Simulation summary

| formula | case | theory | remark | segregation energy from the ninth to the fourth atomic layer (under a dimer row), negative if favourable [eV] |
|---|---|---|---|---|
| clean strained-Si (001) surface (2×1, −1.5% in-plane strain) | neutral S atom on Si's site, periodic surface cell, 2.29 nm² | HSE06-D3(BJ)//r²SCAN+rVV10 | r2SCAN+rVV10 missed its lab check; includes a rearrangement of the surface; its electronic state is in doubt; may include the trapping of the dopant's carrier | -1.53 |